Calculated properties

RbVCl3 (P63/mmc) was studied in WC (remark: not the ground state), where its largest local magnetic moment (spin contribution) equals 2.423 Bohr magnetons. In experiments on it, the ordered moment is 2.3 μB (for V, extrapolated to 0 K).

In3PAs2 (Cmc21) was studied in PET-OMat-S (machine-learned potential), where its enthalpy of formation equals -0.23 eV/atom.

Ru2Al3 (I4/mmm) (-4.5% biaxial strain in the (110) plane) was studied in HSE06 (remark: without LO-TO splitting), where its highest Γ-point phonon frequency equals 477 cm⁻¹.

Within HSE06, CoSn2 (cobalt distannide) (Fm-3m) (biaxial ε_∥ = +0.5%, (001) plane) is found to have a calculated band-gap energy of 0.00 eV.

BaSrAgBi (F-43m) was studied in GGA-PBEsol, where its enthalpy of formation equals -0.65 eV/atom.

Pt2CuAl (I4/mmm) was studied in HISS, where its calculated band-gap energy equals 0.00 eV.

TbSBr (Pmmn) was studied in HSE06 (remark: not the ground state; doubtful), where its calculated band-gap energy equals 3.65 eV.

Within r²SCAN+D3(BJ)-ATM, In2GaAl2Sb5 (R3m) (at 2 GPa) is found to have a calculated band-gap energy of 0.35 eV.

Within r²SCAN, MgAu2SnSSe3 (Cm) is found to have an effective mass of electrons of 0.13 m₀.

Within PET-OMAD-S (machine-learned potential), GePtS3Se (C2/m) is found to have a lowest zone-centre optic mode frequency (negative when imaginary) of 79.34 cm⁻¹, an average κ_L at 300 K of 11.78 W/m·K and a mean phonon thermal conductivity κ_ph at 300 K, excluding phonon-isotope scattering of 12.05 W/m·K.

ScTiMn4 (F-43m) ((111)-plane biaxial strain: -3%, cell clamped out of plane) was studied in WC, where its net magnetic moment μ equals 0.21 Bohr magnetons per atom.

Within r²SCAN, MgCdZn2S4 (Cm) (+1.6% biaxial strain in the (001) plane) is found to have a cell parameter a of 13.27 angstrom, a b of 3.991 angstrom, a unit cell dimension c of 6.766 angstrom, a ρ_calc of 3.737 g/cc, a mean nearest-neighbour (NN) spacing of 2.384 angstrom and a shortest Cd nearest-neighbour distance of 2.527 angstrom.